At the r2SCAN on r2SCAN+rVV10 geometries level, a surface Ir atom (bonded to 9 Ir, and to Si of the adsorbate; 0.1 Å above the adsorbate-free surface's top heavy atom; one of 2 alike) beside reacted SiH2 (split into SiH (on Ir) and H (on Ir)) on Ir(111) (clean surface) (surface coverage 0.98 nm⁻²) (remark: other products may be lower) shows an initial-state Bader charge of Ir (no core hole) of -0.49 e and a Bader charge of Ir with the core hole (hole charge included) of -0.59 e.